Relaxed structures from a DFT study of P substituting for Si at the coincidence interface of C54 TiSi2(001) with bcc Ta(110)

They can include metastable forms and reference structures, such as a clean host or a free molecule. Learned potentials proposed many of the starting structures, and made any amorphous part.

A periodic cell (PSi71Ta60Ti36), relaxed in r2SCAN with the first 33 atoms held:
168
Lattice="7.1153 4.1324 0 -7.2 12.3972 0 -0.6965 -0.1469 22.2986" pbc="T T T"
Ta 2.035 4.507 18.835
Ta 0.564 1.54 19.219
Ta -2.115 6.433 19.221
Ta 0.659 7.025 19.24
Ta 3.507 7.469 19.218
Ta -0.79 9.544 19.167
Ta -2.353 11.867 19.162
Ta -3.794 14.383 19.241
Ta -1.022 14.981 19.207
Ta -0.773 4.052 19.287
Ta 4.842 4.965 19.277
Ta -3.633 8.828 19.296
Ta 0.491 12.584 19.294
Ta 2.095 10.055 19.424
Ta -5.242 11.346 19.424
Si 4.44 3.232 21.324
Si -0.367 5.791 21.334
Si -2.848 10.268 21.32
Si -0.292 11.151 21.319
Si 2.057 1.671 21.457
Si -0.278 2.968 21.527
Ti 2.036 4.512 21.451
Si 4.355 6.055 21.519
Si -3.042 7.256 21.472
Si 2.013 7.353 21.452
Si -0.079 14.169 21.454
Ti -0.282 0.277 21.595
Ti -2.762 4.611 21.595
Ti -0.439 8.493 21.567
Ti -2.695 12.928 21.564
Ti -5.122 8.642 21.68
Si 1.973 9.988 21.915
Si -5.097 11.433 21.916
Si 3.977 3.991 1.298
Si 1.484 5.318 1.291
Ti -0.862 6.705 1.331
Ti -0.875 15.013 1.311
Ti 1.572 2.568 1.394
Si -0.777 3.96 1.381
Si 6.236 5.36 1.367
Ti 3.885 6.744 1.39
Si 1.53 8.113 1.372
Si -0.93 9.448 1.367
Si -0.803 12.271 1.354
Si -3.272 13.602 1.381
Si -3.208 8.124 1.488
Si 3.904 9.459 1.516
Ti -3.161 10.84 1.533
Ti 1.426 10.877 1.519
Si -5.634 12.263 1.52
Si 1.464 13.595 1.47
Ti -0.84 2.588 3.544
Ti 3.922 2.61 3.514
Si 1.581 3.998 3.494
Si 6.33 3.987 3.496
Si -0.897 5.325 3.524
Si 3.858 5.316 3.485
Ti 1.518 6.703 3.483
Si -0.833 8.124 3.515
Ti -0.858 10.867 3.532
Si -0.901 13.615 3.483
Si 1.516 1.227 3.59
Ti -3.214 6.715 3.608
Si 3.927 8.105 3.58
Si 1.487 9.427 3.567
Si -3.25 9.452 3.643
Ti -5.604 10.856 3.603
Si -3.214 12.278 3.587
Si 1.562 12.26 3.593
Ti 0.339 4.615 5.632
Ti 5.08 4.666 5.621
Si 2.728 6.043 5.623
Si 0.313 7.42 5.605
Si -2.053 14.26 5.611
Si 0.378 1.922 5.72
Si -2.081 3.281 5.697
Si 2.672 3.252 5.661
Si -4.44 7.412 5.692
Ti 2.703 8.782 5.715
Si -4.383 10.198 5.729
Si 0.373 10.206 5.663
Si -2.088 11.521 5.712
Si -6.872 11.591 5.654
Ti -4.454 12.921 5.705
Ti 0.311 12.938 5.651
Si -1.976 6.026 5.78
Ti -2.018 8.767 5.769
Si 5.091 3.209 7.647
Si 0.277 6.055 7.604
Si 5.039 6.062 7.739
Si 0.277 14.363 7.688
Ti 2.568 4.678 7.794
Si 2.571 7.306 7.833
Ti -4.252 8.776 7.811
Ti 0.391 8.852 7.781
Si 2.761 10.245 7.805
Si 0.34 11.569 7.803
Ti 0.327 0.525 7.906
Si 2.75 1.918 7.853
Si 0.204 3.266 7.887
Si -1.896 10.226 7.901
Si -4.443 11.546 7.87
Ti -2.06 12.945 7.861
Ti -2.135 4.631 8.002
Si -1.946 7.317 8.032
Si 3.98 3.848 9.593
Si -5.671 9.555 9.601
Ti 0.588 6.991 9.844
Si 2.692 8.741 9.819
Ti 3.876 6.487 9.95
Ti 1.583 11.036 9.95
Ti -0.905 15.009 9.857
Ti 1.368 2.262 9.961
Ti -3.099 11.078 9.964
P 6.074 5.154 10.118
Si -5.595 11.992 10.146
Si -0.643 12.364 10.077
Si -3.266 13.765 10.134
Si -0.829 4.007 10.228
Si -0.627 9.449 10.188
Si -1.987 6.297 10.325
Si -3.52 8.598 10.392
Si 1.86 4.739 10.453
Ta 4.119 3.519 12.11
Ta -5.866 9.83 12.103
Ta -1.461 2.403 12.236
Ta -2.937 4.81 12.177
Ta 1.316 8.585 12.154
Ta -0.114 5.535 12.275
Ta -1.464 7.932 12.259
Ta -0.18 10.988 12.269
Ta -7.268 12.335 12.274
Ta -4.454 12.887 12.273
Ta -1.646 13.428 12.283
Ta 2.727 6.112 12.435
Ta -4.344 7.284 12.412
Ta 1.321 3.093 12.475
Ta -3.017 10.299 12.471
Ta 0.597 1.415 14.629
Ta -0.803 3.967 14.601
Ta 2.062 4.518 14.619
Ta 4.888 5.049 14.553
Ta -2.225 6.421 14.599
Ta 0.617 7.038 14.577
Ta 3.507 7.598 14.606
Ta -0.841 9.471 14.621
Ta 1.983 10.008 14.634
Ta -5.179 11.342 14.598
Ta -2.314 11.949 14.64
Ta 0.553 12.488 14.598
Ta -3.736 14.405 14.568
Ta -0.91 14.955 14.589
Ta -3.726 8.89 14.661
Ta -1.509 2.432 16.916
Ta 1.297 2.927 16.859
Ta 4.183 3.518 16.866
Ta -2.923 4.933 16.905
Ta -0.107 5.5 16.883
Ta 2.799 6.088 16.85
Ta -1.52 7.947 16.9
Ta 1.33 8.564 16.923
Ta -3.031 10.408 16.918
Ta -0.132 11.006 16.915
Ta -7.312 12.331 16.891
Ta -4.475 12.845 16.923
Ta -1.62 13.456 16.881
Ta -4.409 7.391 16.967
Ta -5.862 9.871 16.956

A periodic cell (PSi71Ta60Ti36), relaxed in r2SCAN with the first 33 atoms held:
168
Lattice="7.1153 4.1324 0 -7.2 12.3972 0 -0.6965 -0.1469 22.2986" pbc="T T T"
Ta 2.035 4.507 18.835
Ta 0.564 1.54 19.219
Ta -2.115 6.433 19.221
Ta 0.659 7.025 19.24
Ta 3.507 7.469 19.218
Ta -0.79 9.544 19.167
Ta -2.353 11.867 19.162
Ta -3.794 14.383 19.241
Ta -1.022 14.981 19.207
Ta -0.773 4.052 19.287
Ta 4.842 4.965 19.277
Ta -3.633 8.828 19.296
Ta 0.491 12.584 19.294
Ta 2.095 10.055 19.424
Ta -5.242 11.346 19.424
Si 4.44 3.232 21.324
Si -0.367 5.791 21.334
Si -2.848 10.268 21.32
Si -0.292 11.151 21.319
Si 2.057 1.671 21.457
Si -0.278 2.968 21.527
Ti 2.036 4.512 21.451
Si 4.355 6.055 21.519
Si -3.042 7.256 21.472
Si 2.013 7.353 21.452
Si -0.079 14.169 21.454
Ti -0.282 0.277 21.595
Ti -2.762 4.611 21.595
Ti -0.439 8.493 21.567
Ti -2.695 12.928 21.564
Ti -5.122 8.642 21.68
Si 1.973 9.988 21.915
Si -5.097 11.433 21.916
Si 3.976 4.002 1.302
Si 1.483 5.327 1.293
Ti -0.863 6.711 1.333
Ti -0.875 15.021 1.312
Ti 1.572 2.579 1.393
Si -0.777 3.97 1.385
Si 6.235 5.371 1.367
Ti 3.886 6.753 1.393
Si 1.531 8.118 1.374
Si -0.931 9.452 1.366
Si -0.804 12.279 1.354
Si -3.272 13.612 1.378
Si -3.208 8.127 1.489
Si 3.901 9.463 1.522
Ti -3.162 10.845 1.532
Ti 1.425 10.883 1.519
Si -5.635 12.273 1.518
Si 1.463 13.601 1.469
Ti 3.911 2.62 3.514
Si 1.569 4.012 3.497
Si 6.318 3.999 3.5
Si -0.905 5.335 3.532
Si 3.845 5.327 3.493
Ti 1.511 6.713 3.489
Si -0.839 8.131 3.516
Ti -0.866 10.876 3.528
Si -0.91 13.626 3.484
Si 1.503 1.242 3.582
Ti -0.853 2.601 3.55
Ti -3.224 6.726 3.616
Si 3.926 8.113 3.595
Si 1.485 9.434 3.566
Si -3.258 9.461 3.643
Ti -5.611 10.865 3.596
Si -3.22 12.287 3.578
Si 1.55 12.269 3.596
Ti 0.331 4.638 5.645
Ti 5.075 4.691 5.632
Si 2.723 6.07 5.638
Si 0.305 7.431 5.61
Si -6.879 11.607 5.637
Si -2.06 14.289 5.613
Si 0.371 1.945 5.712
Si -2.094 3.28 5.727
Si 2.669 3.279 5.661
Si -4.451 7.436 5.702
Ti 2.695 8.803 5.723
Si -4.385 10.216 5.729
Si 0.363 10.211 5.653
Si -2.097 11.535 5.703
Ti -4.458 12.947 5.681
Ti 0.302 12.957 5.655
Si -1.986 6.042 5.791
Ti -2.027 8.784 5.765
Si 0.258 6.087 7.624
Si 5.12 3.243 7.66
Si 0.302 14.38 7.7
Si 2.741 1.931 7.828
Ti 2.542 4.698 7.803
Si 5.052 6.033 7.816
Si 2.561 7.348 7.846
Ti -4.314 8.811 7.849
Ti 0.353 8.864 7.777
Si 2.736 10.275 7.82
Si 0.275 11.546 7.77
Si -4.469 11.605 7.829
Ti -2.069 12.964 7.846
Ti 0.34 0.526 7.86
Si 0.195 3.275 7.901
Si -1.941 10.238 7.898
Ti -2.158 4.646 8.014
Si -2 7.337 8.035
Si 3.962 3.858 9.586
P -5.721 9.518 9.628
Si 2.726 8.849 9.84
Ti 1.434 2.328 9.944
Ti 0.647 7.029 9.853
Ti -3.221 11.053 9.931
Ti 1.519 11.115 9.93
Ti -0.894 14.963 9.86
Ti 3.811 6.555 9.98
Si -0.745 12.314 10.05
Si 6.068 5.2 10.082
Si -5.673 12.081 10.095
Si -3.249 13.756 10.122
Si -0.89 3.864 10.215
Si -0.648 9.443 10.204
Si -1.908 6.234 10.314
Si -3.444 8.533 10.37
Si 1.871 4.773 10.461
Ta 4.171 3.528 12.083
Ta -5.805 9.807 12.061
Ta -2.898 4.782 12.203
Ta 1.353 8.571 12.152
Ta -4.429 12.848 12.244
Ta -1.461 2.388 12.293
Ta -0.093 5.481 12.255
Ta -1.426 7.882 12.258
Ta -0.156 10.982 12.266
Ta -7.248 12.315 12.275
Ta -1.623 13.415 12.278
Ta -4.316 7.234 12.374
Ta -2.96 10.267 12.42
Ta 1.353 3.059 12.481
Ta 2.739 6.086 12.478
Ta 0.618 1.392 14.634
Ta -0.783 3.949 14.614
Ta 2.075 4.49 14.623
Ta 4.905 5.023 14.571
Ta -2.211 6.407 14.6
Ta 0.627 7.022 14.579
Ta 3.521 7.586 14.627
Ta -3.705 8.874 14.645
Ta -0.825 9.458 14.619
Ta 1.999 10 14.629
Ta -5.154 11.319 14.581
Ta -2.296 11.928 14.62
Ta 0.579 12.476 14.584
Ta -3.714 14.38 14.558
Ta -0.887 14.937 14.584
Ta -1.501 2.421 16.924
Ta 1.311 2.913 16.86
Ta 4.191 3.503 16.869
Ta -2.916 4.931 16.912
Ta -0.098 5.493 16.887
Ta 2.806 6.076 16.854
Ta -1.51 7.942 16.895
Ta 1.339 8.559 16.922
Ta -5.852 9.861 16.947
Ta -3.022 10.397 16.907
Ta -0.123 11 16.911
Ta -7.302 12.318 16.891
Ta -4.465 12.833 16.918
Ta -1.613 13.445 16.874
Ta -4.402 7.39 16.96

A periodic cell (PSi71Ta60Ti36), relaxed in r2SCAN with the first 33 atoms held:
168
Lattice="7.1153 4.1324 0 -7.2 12.3972 0 -0.6965 -0.1469 22.2986" pbc="T T T"
Ta 2.035 4.507 18.835
Ta 0.564 1.54 19.219
Ta -2.115 6.433 19.221
Ta 0.659 7.025 19.24
Ta 3.507 7.469 19.218
Ta -0.79 9.544 19.167
Ta -2.353 11.867 19.162
Ta -3.794 14.383 19.241
Ta -1.022 14.981 19.207
Ta -0.773 4.052 19.287
Ta 4.842 4.965 19.277
Ta -3.633 8.828 19.296
Ta 0.491 12.584 19.294
Ta 2.095 10.055 19.424
Ta -5.242 11.346 19.424
Si 4.44 3.232 21.324
Si -0.367 5.791 21.334
Si -2.848 10.268 21.32
Si -0.292 11.151 21.319
Si 2.057 1.671 21.457
Si -0.278 2.968 21.527
Ti 2.036 4.512 21.451
Si 4.355 6.055 21.519
Si -3.042 7.256 21.472
Si 2.013 7.353 21.452
Si -0.079 14.169 21.454
Ti -0.282 0.277 21.595
Ti -2.762 4.611 21.595
Ti -0.439 8.493 21.567
Ti -2.695 12.928 21.564
Ti -5.122 8.642 21.68
Si 1.973 9.988 21.915
Si -5.097 11.433 21.916
Si 3.981 3.999 1.298
Si 1.487 5.323 1.292
Ti -0.859 6.709 1.329
Ti -0.872 15.019 1.31
Ti 1.576 2.575 1.394
Si -0.772 3.965 1.381
Si 6.239 5.367 1.37
Ti 3.889 6.75 1.391
Si 1.535 8.118 1.371
Si -0.927 9.453 1.365
Si -0.802 12.277 1.354
Si -3.27 13.608 1.381
Si -3.204 8.128 1.483
Si 3.905 9.46 1.516
Ti -3.159 10.847 1.529
Ti 1.428 10.881 1.518
Si -5.632 12.271 1.519
Si 1.465 13.6 1.469
Ti -0.84 2.599 3.55
Ti 3.922 2.619 3.513
Si 1.583 4.008 3.495
Si 6.329 3.995 3.497
Si -0.894 5.332 3.524
Si 3.862 5.323 3.488
Ti 1.526 6.71 3.483
Si -0.83 8.125 3.506
Ti -0.856 10.873 3.531
Si -0.901 13.624 3.482
Si 1.518 1.237 3.587
Ti -3.215 6.722 3.6
Si 3.938 8.111 3.589
Si 1.494 9.432 3.566
Si -3.253 9.461 3.63
Ti -5.603 10.862 3.598
Si -3.211 12.286 3.583
Si 1.562 12.265 3.59
Ti 0.343 4.637 5.638
Ti 5.089 4.685 5.626
Si 2.742 6.058 5.625
Si 0.322 7.439 5.599
Si -6.865 11.597 5.644
Ti 0.315 12.945 5.646
Si -2.054 14.277 5.612
Si 0.383 1.939 5.712
Si -2.08 3.282 5.726
Si 2.68 3.27 5.662
Si -4.425 7.425 5.692
Ti -2.01 8.792 5.733
Ti 2.713 8.799 5.718
Si -4.374 10.204 5.725
Si 0.381 10.218 5.66
Si -2.086 11.535 5.71
Ti -4.45 12.931 5.698
Si -1.97 6.044 5.766
Si 5.146 3.235 7.648
Si 0.284 6.097 7.604
Si 0.292 14.368 7.679
Si 2.76 1.926 7.832
Ti 2.549 4.692 7.8
Si 5.073 6.029 7.807
Si 2.587 7.322 7.822
Ti -4.255 8.782 7.821
Ti 0.396 8.864 7.78
Si 2.786 10.269 7.823
Si 0.338 11.579 7.8
Ti 0.359 0.528 7.866
Si 0.213 3.27 7.89
Si -1.972 7.359 7.915
Si -1.903 10.222 7.904
Si -4.447 11.555 7.867
Ti -2.055 12.955 7.858
Ti -2.128 4.658 8.04
Si 3.986 3.849 9.568
Si -5.681 9.579 9.602
Ti 0.649 7.017 9.85
Si 2.663 8.761 9.807
Ti 1.44 2.319 9.935
Ti -0.899 14.977 9.86
Ti 3.828 6.524 9.964
Ti 1.562 11.035 9.954
Ti -3.121 11.083 9.966
Si 6.068 5.184 10.099
Si -5.649 12.043 10.132
Si -0.653 12.356 10.075
Si -3.254 13.767 10.135
Si -0.897 3.747 10.208
Si -0.656 9.441 10.182
P -1.633 6.046 10.312
Si -3.595 8.604 10.427
Si 1.923 4.759 10.481
Ta 4.159 3.548 12.079
Ta -2.918 4.841 12.134
Ta -5.851 9.829 12.107
Ta -1.49 7.838 12.184
Ta 1.313 8.578 12.155
Ta -1.486 2.397 12.315
Ta -0.068 5.454 12.288
Ta -0.203 10.968 12.263
Ta -7.259 12.331 12.297
Ta -4.439 12.871 12.269
Ta -1.642 13.42 12.287
Ta 1.339 3.054 12.474
Ta 2.735 6.127 12.471
Ta -4.407 7.287 12.453
Ta -3 10.27 12.466
Ta 0.604 1.406 14.644
Ta -0.8 3.958 14.618
Ta 2.062 4.502 14.626
Ta 4.886 5.034 14.573
Ta -2.226 6.41 14.565
Ta 0.614 7.023 14.578
Ta 3.507 7.6 14.623
Ta -0.855 9.441 14.601
Ta 1.971 9.99 14.645
Ta -5.174 11.334 14.601
Ta -2.312 11.933 14.638
Ta 0.549 12.473 14.596
Ta -3.725 14.396 14.566
Ta -0.905 14.944 14.594
Ta -3.733 8.88 14.666
Ta -1.51 2.431 16.925
Ta 1.303 2.92 16.865
Ta 4.184 3.511 16.87
Ta -2.925 4.936 16.904
Ta -0.106 5.495 16.884
Ta 2.799 6.082 16.854
Ta -1.524 7.939 16.89
Ta 1.326 8.556 16.918
Ta -3.032 10.399 16.918
Ta -0.139 10.996 16.915
Ta -7.31 12.324 16.897
Ta -4.472 12.838 16.924
Ta -1.617 13.447 16.879
Ta -4.415 7.387 16.97
Ta -5.862 9.864 16.958

A periodic cell (PSi71Ta60Ti36), relaxed in r2SCAN with the first 33 atoms held:
168
Lattice="7.1153 4.1324 0 -7.2 12.3972 0 -0.6965 -0.1469 22.2986" pbc="T T T"
Ta 2.035 4.507 18.835
Ta 0.564 1.54 19.219
Ta -2.115 6.433 19.221
Ta 0.659 7.025 19.24
Ta 3.507 7.469 19.218
Ta -0.79 9.544 19.167
Ta -2.353 11.867 19.162
Ta -3.794 14.383 19.241
Ta -1.022 14.981 19.207
Ta -0.773 4.052 19.287
Ta 4.842 4.965 19.277
Ta -3.633 8.828 19.296
Ta 0.491 12.584 19.294
Ta 2.095 10.055 19.424
Ta -5.242 11.346 19.424
Si 4.44 3.232 21.324
Si -0.367 5.791 21.334
Si -2.848 10.268 21.32
Si -0.292 11.151 21.319
Si 2.057 1.671 21.457
Si -0.278 2.968 21.527
Ti 2.036 4.512 21.451
Si 4.355 6.055 21.519
Si -3.042 7.256 21.472
Si 2.013 7.353 21.452
Si -0.079 14.169 21.454
Ti -0.282 0.277 21.595
Ti -2.762 4.611 21.595
Ti -0.439 8.493 21.567
Ti -2.695 12.928 21.564
Ti -5.122 8.642 21.68
Si 1.973 9.988 21.915
Si -5.097 11.433 21.916
Si 3.978 3.994 1.297
Si 1.485 5.32 1.289
Ti -0.859 6.708 1.331
Ti -0.875 15.014 1.309
Ti 1.573 2.57 1.393
Si -0.776 3.963 1.381
Si 6.238 5.364 1.366
Ti 3.887 6.748 1.39
Si 1.534 8.117 1.37
Si -0.928 9.449 1.368
Si -0.802 12.273 1.353
Si -3.273 13.602 1.38
Si -3.205 8.125 1.489
Si 3.904 9.46 1.519
Ti -3.161 10.84 1.535
Ti 1.427 10.879 1.519
Si -5.635 12.264 1.52
Si 1.463 13.596 1.47
Ti -0.841 2.592 3.543
Ti 3.92 2.614 3.511
Si 1.58 4.003 3.492
Si 6.324 3.991 3.489
Si -0.892 5.327 3.522
Si 3.857 5.318 3.485
Ti 1.523 6.706 3.479
Si -0.83 8.126 3.514
Ti -0.856 10.871 3.532
Si -0.904 13.619 3.481
Si 1.518 1.231 3.587
Ti -3.213 6.72 3.613
Si 3.937 8.106 3.587
Si 1.493 9.428 3.564
Si -3.248 9.455 3.649
Ti -5.598 10.855 3.602
Si -3.211 12.281 3.587
Si 1.566 12.262 3.593
Ti 0.341 4.625 5.635
Ti 5.081 4.674 5.62
Si 2.734 6.053 5.624
Si 0.325 7.424 5.596
Si -6.867 11.608 5.628
Ti 0.306 12.941 5.641
Si -2.061 14.271 5.611
Si 0.378 1.933 5.711
Si -2.081 3.261 5.712
Si 2.674 3.262 5.658
Si -4.432 7.435 5.704
Ti 2.712 8.797 5.716
Si -4.381 10.192 5.746
Si 0.379 10.214 5.654
Si -2.092 11.519 5.715
Ti -4.453 12.92 5.702
Si -1.969 6.028 5.779
Ti -2.009 8.772 5.771
Si 5.112 3.238 7.647
Si 0.291 6.081 7.607
Si 0.232 14.392 7.644
Si 2.75 1.919 7.836
Ti 2.545 4.686 7.796
Si 5.064 6.019 7.804
Si 2.591 7.328 7.824
Ti 0.41 8.864 7.76
Si 2.776 10.267 7.811
Si 0.347 11.574 7.792
Ti 0.351 0.522 7.863
Si 0.204 3.255 7.892
Ti -4.23 8.783 7.865
Si -1.872 10.227 7.915
Si -4.45 11.553 7.877
Ti -2.059 12.949 7.857
Ti -2.138 4.609 7.981
Si -1.922 7.287 8.006
Si 3.971 3.852 9.577
Si -5.772 9.604 9.557
Ti 0.685 7.03 9.836
Si 2.722 8.81 9.813
Ti 1.428 2.314 9.945
Ti 1.592 11.098 9.942
Ti -0.92 14.982 9.855
Ti 3.822 6.533 9.965
Ti -3.128 11.041 9.965
Si 6.062 5.199 10.084
Si -5.655 12.048 10.128
Si -0.679 12.344 10.076
Si -3.262 13.753 10.126
Si -0.895 3.846 10.202
Si -1.787 6.163 10.239
Si -0.548 9.444 10.158
Si 1.891 4.763 10.467
P -3.731 8.714 10.558
Ta 4.154 3.555 12.081
Ta 1.329 8.582 12.148
Ta -5.866 9.828 12.085
Ta -2.924 4.845 12.163
Ta -0.099 5.503 12.248
Ta -1.476 7.902 12.192
Ta -1.487 2.412 12.289
Ta -0.197 10.97 12.257
Ta -7.272 12.342 12.289
Ta -4.451 12.882 12.262
Ta -1.652 13.423 12.287
Ta -4.366 7.28 12.445
Ta 1.329 3.076 12.477
Ta 2.729 6.118 12.464
Ta -3.02 10.302 12.502
Ta 0.599 1.414 14.638
Ta -0.801 3.97 14.605
Ta 2.06 4.512 14.621
Ta 4.885 5.043 14.568
Ta -2.224 6.423 14.57
Ta 0.609 7.032 14.564
Ta 3.507 7.602 14.619
Ta -0.853 9.456 14.603
Ta 1.975 9.994 14.646
Ta -5.178 11.336 14.593
Ta -2.31 11.947 14.645
Ta 0.551 12.477 14.592
Ta -3.733 14.404 14.563
Ta -0.909 14.951 14.585
Ta -3.731 8.878 14.682
Ta -1.509 2.433 16.921
Ta 1.3 2.925 16.862
Ta 4.182 3.515 16.869
Ta -2.923 4.937 16.903
Ta -0.106 5.499 16.881
Ta 2.797 6.085 16.851
Ta -1.521 7.942 16.89
Ta 1.328 8.559 16.918
Ta -3.033 10.404 16.921
Ta -0.137 11.001 16.914
Ta -7.311 12.328 16.892
Ta -4.476 12.841 16.924
Ta -1.62 13.453 16.878
Ta -4.414 7.387 16.973
Ta -5.863 9.867 16.955

A periodic cell (PSi71Ta60Ti36), relaxed in r2SCAN with the first 33 atoms held:
168
Lattice="7.1153 4.1324 0 -7.2 12.3972 0 -0.6965 -0.1469 22.2986" pbc="T T T"
Ta 2.035 4.507 18.835
Ta 0.564 1.54 19.219
Ta -2.115 6.433 19.221
Ta 0.659 7.025 19.24
Ta 3.507 7.469 19.218
Ta -0.79 9.544 19.167
Ta -2.353 11.867 19.162
Ta -3.794 14.383 19.241
Ta -1.022 14.981 19.207
Ta -0.773 4.052 19.287
Ta 4.842 4.965 19.277
Ta -3.633 8.828 19.296
Ta 0.491 12.584 19.294
Ta 2.095 10.055 19.424
Ta -5.242 11.346 19.424
Si 4.44 3.232 21.324
Si -0.367 5.791 21.334
Si -2.848 10.268 21.32
Si -0.292 11.151 21.319
Si 2.057 1.671 21.457
Si -0.278 2.968 21.527
Ti 2.036 4.512 21.451
Si 4.355 6.055 21.519
Si -3.042 7.256 21.472
Si 2.013 7.353 21.452
Si -0.079 14.169 21.454
Ti -0.282 0.277 21.595
Ti -2.762 4.611 21.595
Ti -0.439 8.493 21.567
Ti -2.695 12.928 21.564
Ti -5.122 8.642 21.68
Si 1.973 9.988 21.915
Si -5.097 11.433 21.916
Si 3.975 3.991 1.3
Si 1.483 5.315 1.292
Ti -0.863 6.702 1.331
Ti -0.876 15.012 1.312
Ti 1.571 2.569 1.397
Si -0.778 3.958 1.384
Si 6.234 5.359 1.37
Ti 3.884 6.742 1.392
Si 1.531 8.112 1.371
Si -0.931 9.444 1.367
Si -0.805 12.272 1.355
Si -3.273 13.603 1.381
Si -3.209 8.12 1.485
Si 3.9 9.452 1.516
Ti -3.163 10.839 1.533
Ti 1.424 10.875 1.517
Si -5.636 12.264 1.52
Si 1.462 13.595 1.468
Ti -0.846 2.586 3.549
Ti 3.916 2.611 3.517
Si 1.573 4 3.502
Si 6.327 3.985 3.501
Si -0.897 5.319 3.53
Si 3.854 5.313 3.488
Ti 1.516 6.701 3.482
Si -0.834 8.121 3.514
Ti -0.864 10.867 3.528
Si -0.909 13.616 3.486
Si 1.512 1.227 3.591
Ti -3.218 6.712 3.603
Si 3.932 8.1 3.587
Si -3.255 9.449 3.64
Si 1.483 9.424 3.562
Ti -5.607 10.853 3.6
Si -3.219 12.278 3.586
Si 1.554 12.26 3.59
Ti 5.081 4.668 5.629
Si 2.722 6.041 5.626
Si 0.309 7.404 5.606
Si 0.361 10.204 5.649
Si -2.06 14.268 5.618
Si 0.374 1.924 5.719
Si -2.087 3.257 5.714
Si 2.671 3.257 5.665
Ti 0.333 4.625 5.658
Si -4.442 7.418 5.681
Ti 2.698 8.781 5.711
Si -4.383 10.198 5.725
Si -2.091 11.525 5.712
Si -6.874 11.576 5.655
Ti -4.458 12.92 5.704
Ti 0.307 12.935 5.653
Si -1.982 6.021 5.776
Ti -2.022 8.765 5.764
Si 5.142 3.226 7.657
Si 0.244 6.085 7.652
Ti 0.361 8.86 7.748
Si 0.311 14.341 7.7
Si 2.75 1.915 7.84
Ti 2.532 4.682 7.799
Si 5.064 6.015 7.808
Si 2.559 7.311 7.792
Ti -4.256 8.772 7.81
Si 2.744 10.255 7.762
Si 0.331 11.558 7.811
Ti 0.352 0.51 7.875
Si 0.192 3.259 7.905
Si -1.908 10.227 7.896
Si -4.443 11.548 7.872
Ti -2.051 12.95 7.865
Ti -2.172 4.608 7.988
Si -2.018 7.293 8.026
Si 3.964 3.85 9.571
Si -5.634 9.54 9.632
Ti 1.424 2.309 9.948
Ti 0.724 7.096 9.854
P 2.709 8.72 9.916
Ti -0.895 14.969 9.864
Ti 3.812 6.567 9.96
Ti 1.604 10.907 9.953
Ti -3.115 11.064 9.965
Si 6.045 5.197 10.091
Si -5.635 12.025 10.135
Si -0.621 12.326 10.071
Si -3.259 13.764 10.13
Si -0.887 3.844 10.2
Si -1.74 6.19 10.229
Si -0.674 9.447 10.185
Si -3.499 8.536 10.364
Si 1.883 4.776 10.455
Ta 4.164 3.554 12.075
Ta -2.932 4.859 12.145
Ta -5.847 9.867 12.121
Ta -0.096 5.506 12.249
Ta -1.471 7.884 12.225
Ta 1.322 8.589 12.187
Ta -1.488 2.421 12.287
Ta -0.174 10.977 12.268
Ta -7.256 12.352 12.283
Ta -4.437 12.882 12.269
Ta -1.632 13.418 12.273
Ta -4.376 7.337 12.444
Ta 1.335 3.083 12.47
Ta 2.733 6.109 12.467
Ta -2.994 10.283 12.454
Ta 0.605 1.418 14.637
Ta -0.797 3.968 14.603
Ta 2.064 4.511 14.616
Ta 4.889 5.045 14.563
Ta -2.22 6.42 14.582
Ta 0.617 7.031 14.578
Ta 3.511 7.61 14.612
Ta -0.837 9.461 14.613
Ta 1.988 10.009 14.643
Ta -5.173 11.349 14.599
Ta -2.306 11.946 14.63
Ta 0.555 12.489 14.595
Ta -3.723 14.405 14.562
Ta -0.903 14.955 14.587
Ta -3.722 8.897 14.656
Ta -1.508 2.435 16.919
Ta 1.303 2.925 16.861
Ta 4.186 3.515 16.868
Ta -2.922 4.939 16.905
Ta -0.106 5.498 16.882
Ta 2.801 6.086 16.851
Ta -1.517 7.945 16.893
Ta 1.333 8.563 16.922
Ta -3.027 10.407 16.915
Ta -0.132 11.004 16.917
Ta -7.312 12.332 16.893
Ta -4.471 12.844 16.923
Ta -1.615 13.453 16.875
Ta -4.408 7.393 16.97
Ta -5.86 9.872 16.958
